First-principles data

Calculations on As incorporated on the S sublattice (5-fold site) in S3SnSr [Cmcm] (site fraction 1/18) with GGA-PBEsol (remark: doubtful: it relaxed to a cell whose proportions differ from the given one's by over 8%) yield a total magnetic moment per cell of 0.573 μB and a largest on-site spin moment of 0.224 μB.
Calculations on Hf incorporated on the Ta sublattice (site 2 of 2) in LaLuO8Ta2 [P2] (site fraction 1/4) with MS0 yield a total magnetic moment per cell of 1 μB and a largest on-site spin moment of 0.369 μB.
With r2SCAN+D3(BJ)-ATM, we obtain for F incorporated on the O sublattice (3-fold site) in Cl4H2O2Rb2Se [Cmc21] (site fraction 1/8) a total magnetic moment per cell of 1 μB and a largest on-site spin moment of 0.446 μB.
With r2SCAN+D3(BJ), we obtain for Mo incorporated on the Ge sublattice in rutile germanium dioxide (site fraction 1/16) a total magnetic moment per cell of 2 μB.
Calculations on Cr substituting for Ga in alpha-AgGaO2 [R-3m] (25% Cr) with AM05+U yield a total magnetic moment per cell of 3 μB and a largest on-site spin moment of 3.037 μB.
Calculations on Cu incorporated on the W sublattice in tungsten trioxide [Pm-3m] (site fraction 1/8) with r2SCAN+rVV10 yield a total magnetic moment per cell of 5 μB and a largest on-site spin moment of 1.156 μB.
With GGA-PBEsol, we obtain for a neutral La-on-Ag antisite in BaLaAgS3 [C2/m] (36-atom cell) (remark: doubtful: the moment doesn't fit the electron count, so bands are partly filled on this k-mesh) a total magnetic moment per cell of 1.043 μB and a largest on-site spin moment of 0.140 μB.
With GGA-PBEsol, we obtain for a neutral missing Fr atom in ClFr2H [R-3m] (28-atom supercell) a total magnetic moment per cell of 1 μB and a largest on-site spin moment of 0.180 μB.
With GGA-PBEsol, we obtain for Sb substituting for Si in high-pressure clinoenstatite (MgSiO3) [C2/c] (25% Sb) a total magnetic moment per cell of 0.975 μB and a largest on-site spin moment of 0.181 μB.
Calculations on a neutral missing Mn atom in F5Li2Mn [C2/c] (32-atom supercell) with r2SCAN+rVV10 yield a total magnetic moment per cell of 3 μB and a largest on-site spin moment of 2.532 μB.
With WC, we obtain for As incorporated on the O sublattice in cubic barium zirconate (site fraction 1/24) a total magnetic moment per cell of 1 μB and a largest on-site spin moment of 0.308 μB.
Calculations on Ga incorporated on the Cd sublattice in Br5CdCs3 [I4/mcm] (site fraction 1/4) with rSCAN yield a total magnetic moment per cell of 1 μB and a largest on-site spin moment of 0.331 μB.